Relaxed structures from a DFT study of the reaction Pb (adatom) + Si (top layer) → Pb (top layer) + Si (adatom) (incorporation of an adatom) on clean Si(001)-2×1, strained by +3.0% in its plane

They can include metastable forms and reference structures, such as a clean host or a free molecule. Learned potentials proposed many of the starting structures, and made any amorphous part.

A slab (H32PbSi112), relaxed in r2SCAN+rVV10 with the first 64 atoms held:
145
Lattice="15.836 0 0 0 15.836 0 0 0 22.5" pbc="T T F"
H 1.98 0.826 6
H 5.939 0.826 6
H 9.898 0.826 6
H 13.857 0.826 6
H 1.98 3.134 6
H 5.939 3.134 6
H 9.898 3.134 6
H 13.857 3.134 6
H 1.98 4.785 6
H 5.939 4.785 6
H 9.898 4.785 6
H 13.857 4.785 6
H 1.98 7.093 6
H 5.939 7.093 6
H 9.898 7.093 6
H 13.857 7.093 6
H 1.98 8.743 6
H 5.939 8.743 6
H 9.898 8.743 6
H 13.857 8.743 6
H 1.98 11.052 6
H 5.939 11.052 6
H 9.898 11.052 6
H 13.857 11.052 6
H 1.98 12.703 6
H 5.939 12.703 6
H 9.898 12.703 6
H 13.857 12.703 6
H 1.98 15.011 6
H 5.939 15.011 6
H 9.898 15.011 6
H 13.857 15.011 6
Si 1.98 1.98 6.943
Si 5.939 1.98 6.943
Si 9.898 1.98 6.943
Si 13.857 1.98 6.943
Si 1.98 5.939 6.943
Si 5.939 5.939 6.943
Si 9.898 5.939 6.943
Si 13.857 5.939 6.943
Si 1.98 9.898 6.943
Si 5.939 9.898 6.943
Si 9.898 9.898 6.943
Si 13.857 9.898 6.943
Si 1.98 13.857 6.943
Si 5.939 13.857 6.943
Si 9.898 13.857 6.943
Si 13.857 13.857 6.943
Si 0 1.98 8.273
Si 3.959 1.98 8.273
Si 7.918 1.98 8.273
Si 11.877 1.98 8.273
Si 0 5.939 8.273
Si 3.959 5.939 8.273
Si 7.918 5.939 8.273
Si 11.877 5.939 8.273
Si 0 9.898 8.273
Si 3.959 9.898 8.273
Si 7.918 9.898 8.273
Si 11.877 9.898 8.273
Si 0 13.857 8.273
Si 3.959 13.857 8.273
Si 7.918 13.857 8.273
Si 11.877 13.857 8.273
Si 3.965 0.009 9.612
Si 7.855 0.005 9.592
Si 11.892 0.001 9.595
Si 15.805 0.01 9.625
Si 4.004 3.955 9.583
Si 7.929 3.954 9.592
Si 11.926 3.962 9.593
Si 15.821 3.954 9.595
Si 3.973 7.913 9.601
Si 7.88 7.927 9.575
Si 11.886 7.92 9.595
Si 15.792 7.919 9.6
Si 3.986 11.876 9.606
Si 7.893 11.864 9.626
Si 11.924 11.873 9.603
Si 15.832 11.872 9.61
Si 9.862 0 10.808
Si 2.003 3.977 10.825
Si 9.866 7.921 10.825
Si 1.974 0.042 10.906
Si 9.938 3.992 10.855
Si 1.958 7.905 10.852
Si 2 11.834 10.881
Si 9.927 11.839 10.862
Si 5.907 0.013 11.027
Si 13.829 0.004 11.025
Si 5.972 3.925 10.962
Si 13.873 3.956 11.001
Si 5.946 7.933 10.978
Si 13.826 7.925 11
Si 5.921 11.861 11.04
Si 13.88 11.885 11.015
Si 9.891 1.979 12.104
Si 1.919 5.927 12.119
Si 1.967 13.836 12.137
Si 9.889 13.856 12.104
Si 1.999 2.059 12.174
Si 6.003 5.913 12.245
Si 9.866 5.984 12.158
Si 9.871 9.849 12.173
Si 1.971 9.856 12.186
Si 13.826 5.936 12.35
Si 5.949 1.995 12.419
Si 13.823 1.989 12.395
Si 5.912 9.873 12.424
Si 13.86 9.902 12.373
Si 5.951 13.865 12.395
Si 13.841 13.865 12.403
Si 3.933 5.942 13.37
Si 0.071 1.938 13.617
Si 8.042 1.854 13.624
Si 11.739 2.088 13.626
Si 11.781 5.883 13.61
Si 7.964 5.96 13.623
Si 0.032 6.085 13.591
Si 0.076 9.751 13.614
Si 11.799 9.963 13.618
Si 11.746 13.764 13.615
Si 0.1 13.934 13.614
Si 3.858 13.869 13.592
Si 8.04 13.977 13.623
Si 3.884 2.153 13.71
Si 3.833 9.705 13.709
Si 7.978 9.85 13.659
Si 10.869 0.006 14.343
Si 2.904 0.097 14.271
Si 8.903 3.932 14.268
Si 0.831 4.029 14.292
Si 3.004 11.811 14.337
Si 8.906 11.894 14.276
Si 0.753 11.843 14.438
Si 11.059 7.925 14.5
Si 3.143 4.161 14.802
Si 2.929 7.705 14.776
Si 0.697 0.03 14.908
Si 11.139 11.863 14.948
Si 11.132 3.989 14.957
Si 0.547 7.897 15.049
Si 8.636 15.834 15.001
Pb 8.443 7.882 15.584
Si 4.299 6.026 15.74

A slab (H32PbSi112), relaxed in r2SCAN+rVV10 with the first 64 atoms held:
145
Lattice="15.836 0 0 0 15.836 0 0 0 22.5" pbc="T T F"
H 1.98 0.826 6
H 5.939 0.826 6
H 9.898 0.826 6
H 13.857 0.826 6
H 1.98 3.134 6
H 5.939 3.134 6
H 9.898 3.134 6
H 13.857 3.134 6
H 1.98 4.785 6
H 5.939 4.785 6
H 9.898 4.785 6
H 13.857 4.785 6
H 1.98 7.093 6
H 5.939 7.093 6
H 9.898 7.093 6
H 13.857 7.093 6
H 1.98 8.743 6
H 5.939 8.743 6
H 9.898 8.743 6
H 13.857 8.743 6
H 1.98 11.052 6
H 5.939 11.052 6
H 9.898 11.052 6
H 13.857 11.052 6
H 1.98 12.703 6
H 5.939 12.703 6
H 9.898 12.703 6
H 13.857 12.703 6
H 1.98 15.011 6
H 5.939 15.011 6
H 9.898 15.011 6
H 13.857 15.011 6
Si 1.98 1.98 6.943
Si 5.939 1.98 6.943
Si 9.898 1.98 6.943
Si 13.857 1.98 6.943
Si 1.98 5.939 6.943
Si 5.939 5.939 6.943
Si 9.898 5.939 6.943
Si 13.857 5.939 6.943
Si 1.98 9.898 6.943
Si 5.939 9.898 6.943
Si 9.898 9.898 6.943
Si 13.857 9.898 6.943
Si 1.98 13.857 6.943
Si 5.939 13.857 6.943
Si 9.898 13.857 6.943
Si 13.857 13.857 6.943
Si 0 1.98 8.273
Si 3.959 1.98 8.273
Si 7.918 1.98 8.273
Si 11.877 1.98 8.273
Si 0 5.939 8.273
Si 3.959 5.939 8.273
Si 7.918 5.939 8.273
Si 11.877 5.939 8.273
Si 0 9.898 8.273
Si 3.959 9.898 8.273
Si 7.918 9.898 8.273
Si 11.877 9.898 8.273
Si 0 13.857 8.273
Si 3.959 13.857 8.273
Si 7.918 13.857 8.273
Si 11.877 13.857 8.273
Si 3.971 -0.001 9.599
Si 7.871 0.01 9.615
Si 11.887 0.011 9.614
Si 15.774 0.001 9.597
Si 0 3.949 9.582
Si 4.007 3.95 9.581
Si 7.894 3.953 9.598
Si 11.926 3.959 9.596
Si 3.977 7.921 9.596
Si 7.866 7.919 9.605
Si 11.89 7.918 9.602
Si 15.798 7.928 9.574
Si 4.016 11.882 9.59
Si 7.923 11.869 9.624
Si 11.919 11.87 9.619
Si 15.814 11.875 9.609
Si 2.012 3.956 10.817
Si 9.914 3.984 10.829
Si 1.953 7.922 10.813
Si 9.871 7.937 10.85
Si 2.012 11.878 10.818
Si 1.945 15.832 10.819
Si 9.875 0.035 10.873
Si 9.936 11.827 10.903
Si 13.829 -0.001 11.039
Si 5.938 3.94 11.003
Si 13.902 3.934 10.986
Si 5.907 7.927 11.026
Si 13.864 7.946 10.979
Si 5.956 11.88 11.019
Si 13.871 11.864 11.048
Si 5.907 15.829 11.033
Si 1.977 1.977 12.099
Si 1.97 5.941 12.093
Si 9.813 5.959 12.102
Si 1.981 9.899 12.102
Si 1.978 13.855 12.106
Si 9.9 13.857 12.131
Si 9.912 2.052 12.177
Si 9.913 9.844 12.244
Si 13.937 5.944 12.272
Si 5.909 1.973 12.413
Si 13.879 1.985 12.42
Si 5.875 5.911 12.355
Si 5.931 9.918 12.406
Si 13.855 9.876 12.436
Si 5.935 13.854 12.418
Si 13.861 13.854 12.422
Si 11.833 5.942 13.337
Si 0.137 1.875 13.623
Si 3.813 2.075 13.625
Si 3.811 5.835 13.603
Si 7.936 5.944 13.557
Si 0.116 6.037 13.602
Si 0.131 9.79 13.614
Si 3.832 9.998 13.613
Si 3.829 13.755 13.626
Si 11.762 13.767 13.633
Si 0.129 13.949 13.624
Si 8.04 13.95 13.626
Si 7.988 1.844 13.67
Si 11.811 2.097 13.691
Si 7.981 9.824 13.666
Si 11.792 9.799 13.729
Si 8.792 3.932 14.248
Si 0.993 3.962 14.321
Si 2.948 7.918 14.319
Si 1.004 11.868 14.333
Si 8.882 11.868 14.284
Si 2.944 15.828 14.337
Si 10.88 0.018 14.366
Si 11.111 4.127 14.788
Si 11.125 7.719 14.81
Si 11.103 11.823 14.843
Si 3.217 3.964 14.973
Si 0.72 7.908 14.966
Si 3.23 11.872 14.978
Si 0.719 15.83 14.987
Si 8.646 15.816 14.979
Pb 8.451 7.82 15.548
Si 12.419 5.902 15.699

A slab (H32PbSi112), relaxed in r2SCAN+rVV10 with the first 64 atoms held:
145
Lattice="15.836 0 0 0 15.836 0 0 0 22.5" pbc="T T F"
H 1.98 0.826 6
H 5.939 0.826 6
H 9.898 0.826 6
H 13.857 0.826 6
H 1.98 3.134 6
H 5.939 3.134 6
H 9.898 3.134 6
H 13.857 3.134 6
H 1.98 4.785 6
H 5.939 4.785 6
H 9.898 4.785 6
H 13.857 4.785 6
H 1.98 7.093 6
H 5.939 7.093 6
H 9.898 7.093 6
H 13.857 7.093 6
H 1.98 8.743 6
H 5.939 8.743 6
H 9.898 8.743 6
H 13.857 8.743 6
H 1.98 11.052 6
H 5.939 11.052 6
H 9.898 11.052 6
H 13.857 11.052 6
H 1.98 12.703 6
H 5.939 12.703 6
H 9.898 12.703 6
H 13.857 12.703 6
H 1.98 15.011 6
H 5.939 15.011 6
H 9.898 15.011 6
H 13.857 15.011 6
Si 1.98 1.98 6.943
Si 5.939 1.98 6.943
Si 9.898 1.98 6.943
Si 13.857 1.98 6.943
Si 1.98 5.939 6.943
Si 5.939 5.939 6.943
Si 9.898 5.939 6.943
Si 13.857 5.939 6.943
Si 1.98 9.898 6.943
Si 5.939 9.898 6.943
Si 9.898 9.898 6.943
Si 13.857 9.898 6.943
Si 1.98 13.857 6.943
Si 5.939 13.857 6.943
Si 9.898 13.857 6.943
Si 13.857 13.857 6.943
Si 0 1.98 8.273
Si 3.959 1.98 8.273
Si 7.918 1.98 8.273
Si 11.877 1.98 8.273
Si 0 5.939 8.273
Si 3.959 5.939 8.273
Si 7.918 5.939 8.273
Si 11.877 5.939 8.273
Si 0 9.898 8.273
Si 3.959 9.898 8.273
Si 7.918 9.898 8.273
Si 11.877 9.898 8.273
Si 0 13.857 8.273
Si 3.959 13.857 8.273
Si 7.918 13.857 8.273
Si 11.877 13.857 8.273
Si 4.003 0 9.584
Si 3.979 3.955 9.601
Si 7.904 3.97 9.63
Si 11.891 3.965 9.616
Si 15.777 3.96 9.598
Si 4.006 7.915 9.584
Si 7.886 7.918 9.597
Si 11.907 7.921 9.614
Si 15.83 7.908 9.583
Si 3.969 11.883 9.59
Si 7.867 11.878 9.601
Si 11.897 11.876 9.594
Si 15.802 11.888 9.569
Si 7.912 15.827 9.614
Si 11.917 15.826 9.62
Si 15.808 15.834 9.607
Si 2.004 0.001 10.817
Si 1.951 3.957 10.819
Si 2.008 7.915 10.815
Si 9.879 11.84 10.833
Si 1.952 11.88 10.816
Si 9.91 4.025 10.911
Si 9.881 7.912 10.857
Si 9.917 15.805 10.894
Si 5.946 0.001 11.003
Si 5.924 3.96 11.027
Si 13.837 3.967 11.037
Si 5.936 7.909 11.008
Si 13.898 7.891 10.99
Si 5.903 11.882 11.008
Si 13.87 11.904 10.969
Si 13.87 15.832 11.054
Si 1.981 1.978 12.102
Si 1.981 5.938 12.101
Si 1.97 9.897 12.094
Si 9.815 9.879 12.129
Si 1.979 13.858 12.099
Si 9.945 1.999 12.151
Si 9.911 6.006 12.241
Si 9.955 13.777 12.162
Si 13.942 9.909 12.262
Si 5.915 1.963 12.392
Si 13.865 1.989 12.426
Si 5.932 5.936 12.404
Si 13.863 5.946 12.429
Si 5.876 9.903 12.361
Si 13.873 13.833 12.424
Si 5.891 13.868 12.384
Si 11.85 9.9 13.34
Si 3.826 1.876 13.622
Si 8.013 1.958 13.6
Si 0.134 2.078 13.622
Si 0.133 5.837 13.614
Si 3.832 6.044 13.609
Si 3.812 9.798 13.601
Si 7.924 9.834 13.589
Si 0.115 9.996 13.6
Si 0.136 13.752 13.62
Si 7.975 13.86 13.614
Si 3.815 13.962 13.626
Si 11.78 1.959 13.659
Si 7.98 6.038 13.666
Si 11.807 6.072 13.719
Si 11.798 13.804 13.69
Si 8.875 11.819 14.214
Si 2.958 3.964 14.321
Si 8.903 4.003 14.279
Si 0.998 7.92 14.315
Si 2.938 11.875 14.317
Si 1.008 15.834 14.334
Si 9.063 15.819 14.283
Si 11.129 4 14.685
Si 11.152 8.13 14.843
Si 11.196 11.732 14.791
Si 11.256 15.804 14.899
Si 3.234 0.003 14.993
Si 0.736 3.96 14.976
Si 3.225 7.923 14.966
Si 0.713 11.865 14.969
Pb 8.466 7.985 15.571
Si 12.479 9.93 15.681

A slab (H32PbSi112), relaxed in r2SCAN+rVV10 with the first 64 atoms held:
145
Lattice="15.836 0 0 0 15.836 0 0 0 22.5" pbc="T T F"
H 1.98 0.826 6
H 5.939 0.826 6
H 9.898 0.826 6
H 13.857 0.826 6
H 1.98 3.134 6
H 5.939 3.134 6
H 9.898 3.134 6
H 13.857 3.134 6
H 1.98 4.785 6
H 5.939 4.785 6
H 9.898 4.785 6
H 13.857 4.785 6
H 1.98 7.093 6
H 5.939 7.093 6
H 9.898 7.093 6
H 13.857 7.093 6
H 1.98 8.743 6
H 5.939 8.743 6
H 9.898 8.743 6
H 13.857 8.743 6
H 1.98 11.052 6
H 5.939 11.052 6
H 9.898 11.052 6
H 13.857 11.052 6
H 1.98 12.703 6
H 5.939 12.703 6
H 9.898 12.703 6
H 13.857 12.703 6
H 1.98 15.011 6
H 5.939 15.011 6
H 9.898 15.011 6
H 13.857 15.011 6
Si 1.98 1.98 6.943
Si 5.939 1.98 6.943
Si 9.898 1.98 6.943
Si 13.857 1.98 6.943
Si 1.98 5.939 6.943
Si 5.939 5.939 6.943
Si 9.898 5.939 6.943
Si 13.857 5.939 6.943
Si 1.98 9.898 6.943
Si 5.939 9.898 6.943
Si 9.898 9.898 6.943
Si 13.857 9.898 6.943
Si 1.98 13.857 6.943
Si 5.939 13.857 6.943
Si 9.898 13.857 6.943
Si 13.857 13.857 6.943
Si 0 1.98 8.273
Si 3.959 1.98 8.273
Si 7.918 1.98 8.273
Si 11.877 1.98 8.273
Si 0 5.939 8.273
Si 3.959 5.939 8.273
Si 7.918 5.939 8.273
Si 11.877 5.939 8.273
Si 0 9.898 8.273
Si 3.959 9.898 8.273
Si 7.918 9.898 8.273
Si 11.877 9.898 8.273
Si 0 13.857 8.273
Si 3.959 13.857 8.273
Si 7.918 13.857 8.273
Si 11.877 13.857 8.273
Si 7.901 0 9.594
Si 3.959 3.963 9.609
Si 7.871 3.963 9.602
Si 11.909 3.967 9.618
Si 15.806 3.963 9.61
Si 4.01 7.917 9.61
Si 7.91 7.916 9.598
Si 11.908 7.909 9.581
Si 15.825 7.923 9.598
Si 3.972 11.883 9.593
Si 7.871 11.874 9.594
Si 11.875 11.886 9.586
Si 15.789 11.878 9.588
Si 3.985 15.826 9.621
Si 11.942 15.831 9.589
Si 15.828 15.827 9.611
Si 9.934 0.001 10.801
Si 9.879 3.976 10.843
Si 9.921 7.914 10.841
Si 1.956 11.857 10.827
Si 9.87 11.863 10.841
Si 1.956 4.002 10.884
Si 2.001 7.93 10.856
Si 1.982 15.793 10.904
Si 5.912 3.95 11.014
Si 13.869 3.979 11.046
Si 5.983 7.912 11.022
Si 13.852 7.903 10.971
Si 5.919 11.883 11.001
Si 13.819 11.904 10.97
Si 5.959 15.833 11.017
Si 13.886 15.822 11.026
Si 1.989 1.997 12.137
Si 9.915 1.973 12.094
Si 2.037 9.908 12.122
Si 9.911 9.884 12.149
Si 9.913 13.865 12.093
Si 9.905 5.949 12.159
Si 1.983 5.978 12.193
Si 1.96 13.777 12.173
Si 13.782 9.908 12.255
Si 5.947 1.967 12.398
Si 13.845 1.971 12.391
Si 5.935 5.922 12.391
Si 13.873 5.977 12.43
Si 5.972 9.914 12.368
Si 13.848 13.84 12.417
Si 5.967 13.854 12.389
Si 0.021 9.892 13.372
Si 3.853 1.902 13.616
Si 11.757 1.886 13.612
Si 0.098 1.969 13.591
Si 8.051 2.028 13.593
Si 8.007 5.701 13.591
Si 3.876 6.082 13.624
Si 3.922 9.755 13.598
Si 11.811 9.773 13.643
Si 8.026 10.128 13.587
Si 8.059 13.796 13.603
Si 3.885 13.9 13.617
Si 11.754 13.956 13.613
Si 0.117 6.138 13.715
Si 11.798 6.089 13.67
Si 0.076 13.684 13.706
Si 0.941 4.029 14.342
Si 10.902 3.99 14.304
Si 3.121 11.811 14.293
Si 10.905 11.858 14.3
Si 1.049 15.743 14.274
Si 8.953 15.833 14.313
Si 3.192 3.991 14.437
Pb 8.936 7.913 14.775
Si 1.021 8.134 14.784
Si 0.811 11.676 14.801
Si 8.667 3.883 14.932
Si 8.672 11.941 14.945
Si 3.256 15.806 14.907
Si 11.181 0.003 14.996
Si 3.405 7.941 15.053
Si 11.658 7.942 15.217
Si 15.479 9.814 15.738

A slab (H32PbSi112), relaxed in r2SCAN+rVV10 with the first 64 atoms held:
145
Lattice="15.836 0 0 0 15.836 0 0 0 22.5" pbc="T T F"
H 1.98 0.826 6
H 5.939 0.826 6
H 9.898 0.826 6
H 13.857 0.826 6
H 1.98 3.134 6
H 5.939 3.134 6
H 9.898 3.134 6
H 13.857 3.134 6
H 1.98 4.785 6
H 5.939 4.785 6
H 9.898 4.785 6
H 13.857 4.785 6
H 1.98 7.093 6
H 5.939 7.093 6
H 9.898 7.093 6
H 13.857 7.093 6
H 1.98 8.743 6
H 5.939 8.743 6
H 9.898 8.743 6
H 13.857 8.743 6
H 1.98 11.052 6
H 5.939 11.052 6
H 9.898 11.052 6
H 13.857 11.052 6
H 1.98 12.703 6
H 5.939 12.703 6
H 9.898 12.703 6
H 13.857 12.703 6
H 1.98 15.011 6
H 5.939 15.011 6
H 9.898 15.011 6
H 13.857 15.011 6
Si 1.98 1.98 6.943
Si 5.939 1.98 6.943
Si 9.898 1.98 6.943
Si 13.857 1.98 6.943
Si 1.98 5.939 6.943
Si 5.939 5.939 6.943
Si 9.898 5.939 6.943
Si 13.857 5.939 6.943
Si 1.98 9.898 6.943
Si 5.939 9.898 6.943
Si 9.898 9.898 6.943
Si 13.857 9.898 6.943
Si 1.98 13.857 6.943
Si 5.939 13.857 6.943
Si 9.898 13.857 6.943
Si 13.857 13.857 6.943
Si 0 1.98 8.273
Si 3.959 1.98 8.273
Si 7.918 1.98 8.273
Si 11.877 1.98 8.273
Si 0 5.939 8.273
Si 3.959 5.939 8.273
Si 7.918 5.939 8.273
Si 11.877 5.939 8.273
Si 0 9.898 8.273
Si 3.959 9.898 8.273
Si 7.918 9.898 8.273
Si 11.877 9.898 8.273
Si 0 13.857 8.273
Si 3.959 13.857 8.273
Si 7.918 13.857 8.273
Si 11.877 13.857 8.273
Si 7.86 0.002 9.59
Si 4 3.966 9.567
Si 7.917 3.961 9.617
Si 11.931 3.963 9.613
Si 15.83 3.96 9.59
Si 3.993 7.913 9.616
Si 7.865 7.913 9.613
Si 11.879 7.911 9.622
Si 15.786 7.92 9.588
Si 4.017 11.884 9.59
Si 7.907 11.879 9.617
Si 11.916 11.882 9.622
Si 15.825 11.879 9.595
Si 3.953 15.825 9.579
Si 11.897 15.834 9.598
Si 15.78 15.834 9.586
Si 9.871 0.018 10.813
Si 2.014 3.961 10.812
Si 1.955 7.917 10.817
Si 2.014 11.877 10.816
Si 1.943 15.833 10.817
Si 9.942 3.993 10.887
Si 9.854 7.885 10.875
Si 9.913 11.863 10.895
Si 13.846 -0.001 11.016
Si 5.929 3.983 10.972
Si 13.904 3.965 11.013
Si 13.847 7.92 11.016
Si 5.955 11.886 11.027
Si 13.891 11.88 11.022
Si 5.884 15.811 10.98
Si 5.934 7.899 11.071
Si 1.991 1.981 12.093
Si 9.954 1.971 12.124
Si 1.992 5.937 12.102
Si 1.985 9.897 12.098
Si 1.981 13.855 12.101
Si 9.848 5.947 12.244
Si 9.865 9.856 12.18
Si 9.872 13.905 12.154
Si 5.85 1.98 12.263
Si 13.921 1.98 12.381
Si 13.896 5.944 12.389
Si 5.933 9.922 12.411
Si 13.878 9.901 12.397
Si 5.92 13.871 12.419
Si 13.889 13.86 12.402
Si 5.965 5.881 12.451
Si 7.927 1.952 13.371
Si 0.157 1.882 13.612
Si 3.842 2.078 13.603
Si 11.862 2.098 13.609
Si 3.843 5.822 13.614
Si 11.834 5.89 13.631
Si 0.146 6.036 13.613
Si 0.137 9.803 13.612
Si 11.792 9.947 13.614
Si 3.833 10.001 13.613
Si 3.824 13.757 13.622
Si 11.794 13.787 13.614
Si 0.141 13.961 13.627
Si 7.982 9.869 13.674
Si 7.99 14.007 13.696
Si 8.013 5.794 13.766
Si 2.959 0.004 14.321
Si 11.058 0.055 14.348
Si 1.029 3.959 14.325
Si 2.971 7.91 14.319
Si 1.015 11.881 14.33
Si 8.896 11.922 14.309
Si 11.046 7.897 14.494
Si 8.859 3.751 14.725
Si 8.731 0.182 14.794
Si 11.136 11.877 14.903
Si 0.735 0.008 14.986
Si 3.253 3.948 14.977
Si 11.242 3.961 14.954
Si 0.747 7.919 14.959
Si 3.24 11.875 14.983
Pb 8.477 7.878 15.594
Si 7.576 2.035 15.751

A slab (H32PbSi112), relaxed in r2SCAN+rVV10 with the first 64 atoms held:
145
Lattice="15.836 0 0 0 15.836 0 0 0 22.5" pbc="T T F"
H 1.98 0.826 6
H 5.939 0.826 6
H 9.898 0.826 6
H 13.857 0.826 6
H 1.98 3.134 6
H 5.939 3.134 6
H 9.898 3.134 6
H 13.857 3.134 6
H 1.98 4.785 6
H 5.939 4.785 6
H 9.898 4.785 6
H 13.857 4.785 6
H 1.98 7.093 6
H 5.939 7.093 6
H 9.898 7.093 6
H 13.857 7.093 6
H 1.98 8.743 6
H 5.939 8.743 6
H 9.898 8.743 6
H 13.857 8.743 6
H 1.98 11.052 6
H 5.939 11.052 6
H 9.898 11.052 6
H 13.857 11.052 6
H 1.98 12.703 6
H 5.939 12.703 6
H 9.898 12.703 6
H 13.857 12.703 6
H 1.98 15.011 6
H 5.939 15.011 6
H 9.898 15.011 6
H 13.857 15.011 6
Si 1.98 1.98 6.943
Si 5.939 1.98 6.943
Si 9.898 1.98 6.943
Si 13.857 1.98 6.943
Si 1.98 5.939 6.943
Si 5.939 5.939 6.943
Si 9.898 5.939 6.943
Si 13.857 5.939 6.943
Si 1.98 9.898 6.943
Si 5.939 9.898 6.943
Si 9.898 9.898 6.943
Si 13.857 9.898 6.943
Si 1.98 13.857 6.943
Si 5.939 13.857 6.943
Si 9.898 13.857 6.943
Si 13.857 13.857 6.943
Si 0 1.98 8.273
Si 3.959 1.98 8.273
Si 7.918 1.98 8.273
Si 11.877 1.98 8.273
Si 0 5.939 8.273
Si 3.959 5.939 8.273
Si 7.918 5.939 8.273
Si 11.877 5.939 8.273
Si 0 9.898 8.273
Si 3.959 9.898 8.273
Si 7.918 9.898 8.273
Si 11.877 9.898 8.273
Si 0 13.857 8.273
Si 3.959 13.857 8.273
Si 7.918 13.857 8.273
Si 11.877 13.857 8.273
Si 7.876 0.002 9.598
Si 3.995 3.967 9.566
Si 7.907 3.966 9.604
Si 11.923 3.964 9.61
Si 15.826 3.959 9.591
Si 3.991 7.914 9.613
Si 7.865 7.912 9.613
Si 11.879 7.911 9.62
Si 15.788 7.92 9.586
Si 4.02 11.884 9.593
Si 7.912 11.875 9.62
Si 11.909 11.881 9.628
Si 15.823 11.879 9.598
Si 3.959 15.825 9.58
Si 11.901 15.833 9.598
Si 15.785 15.832 9.586
Si 9.89 0.007 10.835
Si 2.01 3.96 10.813
Si 1.955 7.919 10.816
Si 2.014 11.879 10.816
Si 1.948 15.833 10.817
Si 9.922 3.989 10.869
Si 9.856 7.888 10.878
Si 9.909 11.862 10.914
Si 5.925 3.986 10.964
Si 13.895 3.958 11.011
Si 13.848 7.924 11.011
Si 5.961 11.89 11.029
Si 13.887 11.883 11.028
Si 5.893 15.811 10.98
Si 13.852 15.826 11.013
Si 5.931 7.906 11.067
Si 1.994 1.98 12.094
Si 9.962 1.987 12.108
Si 1.989 5.939 12.098
Si 1.985 9.898 12.098
Si 1.986 13.855 12.104
Si 9.828 5.934 12.224
Si 9.856 9.847 12.195
Si 9.897 13.894 12.178
Si 5.858 1.986 12.253
Si 13.923 1.971 12.375
Si 5.951 5.89 12.438
Si 13.908 5.943 12.376
Si 5.934 9.924 12.413
Si 13.882 9.898 12.397
Si 5.94 13.875 12.425
Si 13.88 13.86 12.413
Si 7.94 1.952 13.353
Si 0.158 1.875 13.613
Si 11.849 1.98 13.568
Si 3.851 2.078 13.598
Si 3.837 5.827 13.611
Si 11.835 5.936 13.595
Si 0.148 6.037 13.615
Si 0.14 9.803 13.614
Si 11.801 9.941 13.625
Si 3.833 10.002 13.613
Si 3.837 13.757 13.619
Si 11.785 13.808 13.622
Si 0.142 13.962 13.626
Si 7.976 9.866 13.687
Si 8.016 14.012 13.705
Si 7.992 5.831 13.757
Si 2.976 0.003 14.32
Si 1.028 3.955 14.32
Si 2.967 7.914 14.32
Si 1.018 11.883 14.329
Si 8.906 11.918 14.308
Si 11.012 7.92 14.514
Si 11.153 0.009 14.636
Si 8.737 3.765 14.74
Si 11.112 3.939 14.653
Si 8.79 0.19 14.785
Si 11.141 11.874 14.869
Si 0.753 0.005 14.983
Si 3.253 3.948 14.969
Si 0.742 7.921 14.964
Si 3.243 11.877 14.981
Pb 8.438 7.886 15.607
Si 7.541 1.972 15.734
